Pb2TeSe [Pmmm]
functional: GGA-PBEsol
incompressibility: 49 GPa

monoclinic Hf$_{2}$Ti$_{2}$VSe$_{10}$ [No. 12]
functional: r²SCAN+D3(BJ)
net magnetization: 0.09 μ_B/atom

K2FeC4O4 [Fddd], neutral K vacancy, 44-atom cell
functional: r²SCAN
average outward breathing displacement of the defect's nearest neighbours: 0.007 Å
maximum change in position of a host atom: 0.184 Å

cubic Ba$_{3}$AlO [No. 221]
functional: MACE-MPA-0 (machine-learned potential)
aggregate compressional wave velocity V$_{P}$: 3.586 km s⁻¹
transverse sound velocity v$_{t}$ of the polycrystalline aggregate: 2.108 km s⁻¹
Θ$_{D}$ (elastic): 216.9 K

monoclinic Mg$_{10}$Ag$_{12}$CdPb [No. 12]
functional: GGA-PBEsol
atomic volume: 18.1 Å3/atom

tetragonal NbNi$_{4}$P$_{2}$ [No. 136]
functional: GGA-PBEsol
lowest Γ-point phonon frequency excluding acoustic modes (imaginary reported as negative): 126.8 cm⁻¹

orthorhombic CuGeO$_{3}$, substitutional Cl on the O site (3-fold site), 1/24 substitution
functional: r²SCAN+D3(BJ)
remark: not the ground state
energy of substitution: 1.65 eV

orthorhombic Fe$_{3}$CoNi$_{12}$ [No. 38]
functional: HSE
remark: doubtful: it includes the strain energy of another functional's geometry
E$_{form}$: -0.19 eV per atom